DFT results

Ta2Nb2W4BC3 (space group Cm, #8) was studied in PET-OMat-S (machine-learned potential), where its Voigt–Reuss–Hill shear modulus equals 116.7 GPa, its Young's modulus (Voigt–Reuss–Hill average) equals 303.6 GPa, its ω_max(Γ) of the simulation cell equals 731.3 cm-1, its mixing energy relative to TaNbW2C2 and TaNbW2B2 in the Pm structure equals -21.70 meV per atom, its Poisson's ratio νH in the Hill approximation equals 0.301 and its longitudinal wave speed cL in a polycrystal equals 5.472 km/s.
Within PET-OMAD-S (machine-learned potential), InAlN2 (space group P3m1, #156) is found to have a Voigt–Reuss–Hill shear modulus of 70.64 GPa, a Young's modulus (Voigt–Reuss–Hill average) of 184.6 GPa, an elastic constant C11 of 252.6 GPa, an elastic constant C12 of 115.1 GPa, an elastic constant C13 of 94.34 GPa and an elastic constant C33 of 325.2 GPa.
Within MACE-MPA-0+D3(BJ) (machine-learned potential), GdAgTe2 (space group P-421m, #113) is found to have a Voigt–Reuss–Hill shear modulus of 23.71 GPa, a Young's modulus (Voigt–Reuss–Hill average) of 60.02 GPa, an elastic constant C11 of 65.07 GPa, an elastic constant C12 of 29.62 GPa, an elastic constant C13 of 33.18 GPa and an elastic constant C33 of 62.31 GPa.
Within SevenNet-l3i5 (machine-learned potential), TlAlPAs (space group R3m) is found to have a Voigt–Reuss–Hill shear modulus of 27.28 GPa, a Young's modulus (Voigt–Reuss–Hill average) of 69.95 GPa, an elastic constant C11 of 98.91 GPa, an elastic constant C12 of 36.61 GPa, an elastic constant C13 of 29.01 GPa and an elastic constant C33 of 95.24 GPa.
Within PET-OMat-S (machine-learned potential), Al3PAsSb (space group Imm2, #44) is found to have a Voigt–Reuss–Hill shear modulus of 35.47 GPa, a Young's modulus (Voigt–Reuss–Hill average) of 89.79 GPa, a Poisson's ratio νH in the Hill approximation of 0.266, a Vickers hardness predicted by an empirical model of 5.356 GPa, a longitudinal wave speed cL in a polycrystal of 5.662 km/s and a transverse acoustic velocity vT in polycrystalline form of 3.199 km/s.
Within PET-OMat-S (machine-learned potential), Nb3IrPd2 (space group P4/mmm, #123) is found to have a Voigt–Reuss–Hill shear modulus of 85.95 GPa, a Young's modulus (Voigt–Reuss–Hill average) of 225.0 GPa, an elastic constant C11 of 373.6 GPa, an elastic constant C12 of 78.70 GPa, an elastic constant C13 of 132.2 GPa and an elastic constant C33 of 331.7 GPa.
Within PET-OMat-S+D3(BJ) (machine-learned potential), Mg2HgZn5Se8 (space group P3m1, #156) is found to have a Voigt–Reuss–Hill shear modulus of 20.38 GPa, a Young's modulus (Voigt–Reuss–Hill average) of 54.53 GPa, an elastic constant C11 of 84.42 GPa, an elastic constant C12 of 43.96 GPa, an elastic constant C13 of 36.42 GPa and an elastic constant C33 of 103.2 GPa.
La2Au (space group R-3m) was studied in PET-OMat-S (machine-learned potential), where its Voigt–Reuss–Hill shear modulus equals 8.51 GPa, its Young's modulus (Voigt–Reuss–Hill average) equals 23.52 GPa, its elastic constant C11 equals 45.17 GPa, its elastic constant C12 equals 34.25 GPa, its elastic constant C13 equals 27.08 GPa and its elastic constant C33 equals 37.36 GPa.